Calculated properties

| Formula | Space group | Case | Theory | Remark | Result | experiment |
|---|---|---|---|---|---|---|
| Li4MgP2 | R-3m | - | HSE | - | net magnetic moment μ 0.00 μB/atom | - |
| Cs4(N3)3Br | Im-3 | - | GGA-PBEsol | - | net magnetic moment μ 0.00 μB/atom | - |
| MAX-phase Hf2SnN | - | - | r²SCAN+rVV10 | - | calculated band gap E_g 0.00 eV | - |
| CuAl2Te3I | Cm | - | DD-r²SCANH with spin-orbit coupling | - | lowest direct band-to-band transition energy minus band gap in DD-r2SCANH 0.03 eV | - |
| K3BaMgSi | P4/nmm | wavelength: 633, thickness: 10 | GGA-PBEsol | - | minimum ħω_p over polarizations 1.68 eV; reflectance at 633 nm 30 %; plasmonic quality factor −ε_1/ε_2 at 633 nm 0.00; L* colour parameter 62; a* 2; b* value -6 | - |
| Ca3PdGa5 | P-62m | - | r²SCAN | - | net magnetic moment μ 0.00 μB/atom | - |
| Bi4Ga2Se9 | C2/m | - | HSE | - | calculated E_g^dir 1.85 eV; bandgap calculated with spin–orbit coupling (SOC) 1.01 eV | - |
| Ca5P8 | C2/m | - | r²SCAN, averaged at 300 K | - | avg. m_h* 0.76 m₀ | - |
| Sc2OsAg2 | I4/mmm | - | phonons alone in PBEsol, at 300 K | - | electron λ_mfp(300 K) 11.5 nm | - |
| HoPd2Ge | Pnma | - | r²SCAN | 4f levels left out | calculated band gap E_g 0.00 eV | - |
| ZnGaSbTe | R3m | - | r²SCAN+rVV10 | - | formation enthalpy -0.34 eV per atom | - |
| KSbTe2 | Fd-3m | - | r²SCAN | - | high-frequency relative permittivity 11.93 | - |
| Na2LiCoF6 | R-3 | no spin | r²SCAN+U | - | cell volume per atom 10.6 Å³/atom | - |
| K3Cu3P2 | R-3m | - | r²SCAN | - | pressure coefficient of the mean refractive index 44.58 10⁻³ per GPa; maximum stress-optic constant C 105.05 per TPa; max. AOFM for longitudinal acoustic waves 168.29 10⁻¹⁵ s³/kg; largest Brillouin scattering figure of merit n⁷p²/ρv 1649.3 10⁻⁹ m² s/kg | - |
| Y2IrH2 | I4/mmm | - | r²SCAN | - | cell volume per atom 14.9 Å³/atom | - |
| CaPdAu | Pnma | - | r²SCAN, for the best-conducting or the mean polarisation | - | energy of the lowest-lying plasmon mode for the most conducting or the mean polarization 8.01 eV | - |
| In2Te3 | Cc | - | r²SCAN+rVV10 | - | formation enthalpy -0.41 eV per atom | In2Te3 (cubic, F-43m): formation enthalpy -191.6 kJ/mol (298 K) |
| Zr3Rh4 | R-3 | - | r²SCAN | - | spin polarization of the current (negative for minority spin) 0.0 %; minimum directional plasma frequency 2.44 eV; max. eigenvalue of the ω_p tensor 2.61 eV; resistivity scaling figure of merit ρ_0 × λ 22.2 10⁻¹⁶ Ω m²; ρλ along the best axis 21.1 10⁻¹⁶ Ω m²; ρ_0λ along the worst transport axis 22.8 10⁻¹⁶ Ω m² | - |
| NaSnBr3 | P31c | - | r²SCAN+rVV10 | - | min. optical phonon freq. (Γ point) 24 cm^-1; highest zone-centre phonon wavenumber with the longitudinal-optical (LO) correction 199 cm^-1; mean wavenumber of the polar vibrational modes 34 cm^-1 | - |
| NiPdInSb | P3m1 | - | r²SCAN | - | net magnetic moment μ 0.00 μB/atom | - |
| Zn(SeCN)2 | Fdd2 | - | r²SCAN | - | crystallographic density D_x 2.21 g/cc; energy above the convex hull of competing phases 383 meV/atom; cohesive energy (E_coh) 4.34 eV per atom | - |
| SrSn2As2 | R-3m | - | r²SCAN | - | plasmonic quality factor −ε_1/ε_2 at 532 nm 0.00; reflectance at 532 nm 46 %; visible light transmission (VLT) at 10 nm film thickness 25 %; polarization contrast in reflectance at 532 nm 8 points | - |
| SrC4O4 | C2/c | - | r²SCAN | - | net magnetic moment μ 0.00 μB/atom | - |
| PI3 | R3 | - | HSE | - | calculated band gap E_g 2.69 eV | - |